First-principles data

| Formula | Space group | Case | Theory | Remark | Formation energy [eV per atom] |
|---|---|---|---|---|---|
| YbMg₂Sb₂ | P-3m1, No. 164 | - | MACE-MPA-0+D3(BJ) (machine-learned potential) | - | -0.71 |
| Al₂Ti | Fm-3m, No. 225 | - | vdW-DF-cx | doubtful: it includes the strain energy of another functional's geometry | 0.30 |
| Sc₂In₂AlN₅ | C2/m, No. 12 | - | GGA-PBEsol | - | -0.96 |
| indium monoselenide | R3m, No. 160 | ultrathin sheet, 1L | PBE+D3(BJ) | - | -0.42 |
| ordered Sn₀.₂₅Si₀.₇₅S₂ | C2, No. 5 | - | revPBE | - | -0.52 |
| ordered Hf₀.₂₅Ti₀.₇₅O₂ | I-42m, No. 121 | - | WC | doubtful: it includes the strain energy of another functional's geometry | -3.13 |
| WMoGeSi₃ | Amm2, No. 38 | - | GGA-PBE | doubtful: it includes the strain energy of another functional's geometry | -0.30 |
| GeSb₂SeTe₃ | R3m, No. 160 | - | rev-vdW-DF2 | - | -0.14 |
| ordered MoS₁.₅Te₀.₅ | - | ultrathin sheet | GGA-PBEsol | - | -0.78 |
| MgZn₃S₂Se₂ | Fmm2, No. 42 | - | WC | doubtful: it includes the strain energy of another functional's geometry | -0.87 |
| hexagonal barium cobaltite | - | - | GGA-PBEsol | - | -1.93 |
| cesium hexafluorohafnate | P-3m1, No. 164 | - | GGA-PBEsol | doubtful: it includes the strain energy of another functional's geometry | -3.43 |
| Cr₂In | I4/mmm, No. 139 | - | GGA-PBEsol | - | 0.27 |
| ordered SnS₁.₄Se₀.₆ | P3m1, No. 156 | - | PBE+D3(BJ) | - | -0.47 |
| HfZr₃Al₄N₈ | P-3m1, No. 164 | - | PET-OMat-S (machine-learned potential) | - | -1.20 |
| V₂MnGaO₆ | R3, No. 146 | - | GGA-PBEsol | - | -2.07 |